At the r2SCAN+rVV10 level, a B1 calcium polonide(100) slab shows a surface formation energy of 0.42 J m⁻².
According to r²SCAN, a Mg4RbSn3(001) slab [P4/mmm] has a surface formation energy of 0.57 J m⁻².
According to r2SCAN+rVV10, the (01-1) face of tellurium dibromide (TeBr2) [P1] has a surface formation energy of 0.17 J m⁻².
According to r²SCAN, an InRh2Si(201) slab [Pnma] has a surface formation energy of 1.23 J m⁻².